Computed values

According to GFN1-xTB (tight binding), AgCuCl2 (space group P-4m2) (pressurized to 1 GPa) (remark: doubtful: it relaxed to a cell whose proportions differ from the given one's by over 8%) has a lowest optical phonon at the zone centre (negative if imaginary) of 55.44 cm⁻¹.
According to r2SCAN, Na2AgI3 (space group P-3m1) has a hole mass (harmonic mean over directions) of 0.958 m_e.